First-principles data

Within r²SCAN, a (011̄2) slab of L11 AgSbTe₂ is found to have a surface energy of 0.23 J/m2.

HfSn7O16 (space group Immm) was studied in r2SCANh, where its volume equals 12.0 Å³/atom.

Within r2SCAN+rVV10, a (111) slab of CeRu₂CP (space group Cmcm) is found to have a surface energy of 2.05 J/m2.

Within r2SCAN+rVV10, Y₃InO (space group Pm3̄m) is found to have a volume of 21.5 Å³/atom.